Simulation summary

Calculations on ZrPtNi₃Pd [Cm, no. 8] (ordered Cm structure with 42% unlike-atom pairs) with PET-OMat-S (machine-learned potential) yield a volume of 13.9 Å³ per atom.

With DFT (r2SCAN), we obtain for K₂GeCl₆ [I4/m, no. 87] a formation energy of -1.58 eV per atom.

With DFT-PBEsol, we obtain for ordered Ba₀.₅Sr₀.₅O₂ [C2/m, no. 12] (remark: doubtful) a mean electron effective mass of 0.66 electron masses.

With hybrid DFT (HSE06), we obtain for ordered Sr₀.₂Ca₀.₈Ag [P4/mmm, no. 123] (+1% equibiaxial strain in (001), other strain components zero) a calculated band gap of 0.00 eV.